rutile tin(IV) oxide (P42/mnm, No. 136), Co incorporated on the Sn sublattice, charge-neutral, 1 unpaired spin | r²SCAN | on-site force constant of Co (softest direction) 19.9 eV/Å² | on-site force constant of Co (intermediate direction) 22.9 eV/Å² | on-site force constant of Co (stiffest direction) 30.7 eV/Å²
bromellite (beryllium monoxide), Rh incorporated on the Be sublattice | DD-RSH-CAM | distance from the Rh atom to its nearest neighbour, O (charge 0) 2.01 Å | displacement of the Rh atom from the lattice site (charge 0) 0.02 Å | distance from the Rh atom to its nearest neighbour, O (charge -1) 2.07 Å | displacement of the Rh atom from the lattice site (charge -1) 0.12 Å | distance from the Rh atom to its nearest neighbour, O (charge -2) 2.06 Å | displacement of the Rh atom from the lattice site (charge -2) 0.24 Å